First-principles data

- single gas-phase pair of neutral Sr and Nb atoms, lowest potential curve found, separated-atom asymptote set to zero: scalar-relativistic MP2 (remark: not checked against measurements) E_int at R = 0.3 Å 9655.3 eV, E_int at R = 0.45 Å 3297.3 eV, E_int at R = 0.5 Å 2351.7 eV, E_int at R = 0.6 Å 1286.9 eV, E_int at R = 0.7 Å 771.6 eV, E_int at R = 0.8 Å 487.2 eV
- an isolated pair of neutral B and Pb atoms, lowest electronic state found, relative to the separate atoms: scalar-relativistic PBE0 (remark: not checked against measurements; lacks spin-orbit coupling, which matters here) E_int at R = 0.8 Å 142.2 eV, E_int at R = 0.9 Å 88.71 eV, E_int at R = 1 Å 56.60 eV, E_int at R = 1.1 Å 36.49 eV, E_int at R = 1.2 Å 23.44 eV, E_int at R = 1.3 Å 14.75 eV